| Compound | Symmetry | Case | Functional | Remark | Result |
|---|---|---|---|---|---|
| Mg7S4Se3 | R3m | - | optB88-vdW | - | formation energy from the elements -1.56 eV atom⁻¹ |
| GST-124 (GeSb2Te4) | - | sheet | HSE06@PBE | doubtful | electron affinity 4.06 eV |
| PbSiN2 | R3m | - | PBE+D3(BJ) | - | m_h* (harmonic average over directions) 0.560 mₑ |
| ZrVCSi | R3m | on the lattice of ZrTaCSi | r²SCAN | - | mean nearest-neighbour (NN) spacing 2.314 Å; average nearest-neighbor distance at the 3-coordinate V site 2.121 Å |